DFT results

| Compound | Space group | Theory | Average distance between Hf and its 4 nearest neighbours [Å] |
|---|---|---|---|
| HfSi2N4 | Pm | GGA-PBEsol | 2.007 |